compound	case	method	remark	result
Cl substituting for Si at the metastable form of the coincidence interface of C54 TiSi2(001) with N-terminated wurtzite AlN(000-1)	one solute atom per 0.79 nm², matched at 4:9 surface cells, rotated by 0.1°, AlN strained by 2.5% and 1.9%, with a the shortest axis and c the longest	r2SCAN meta-GGA	this method missed its lab check; an idealized interface, with no sites tried inside the AlN; the clean interface may be only metastable; the conductor would break within itself first	Δ(2γ_int) per solute atom in the Rice-Wang model, solute on the TiSi2 fracture surface (negative = embrittling) -1.80 eV; ΔW_sep (solute on the TiSi2 fracture surface) -0.37 J m⁻²
S at the Rh(111)/β-Si3N4(0001) coincidence interface	one solute atom per 1.56 nm², matched at 25:3 surface cells, rotated by 30°, Si3N4 strained by 2% and 2%	GGA-PBEsol	the same calculation in r2SCAN missed its lab check; an idealized interface, with no sites tried inside the Si3N4	change in Griffith work of interfacial separation per solute atom (Rice-Wang, negative if embrittling), solute on the rhodium fracture surface -1.34 eV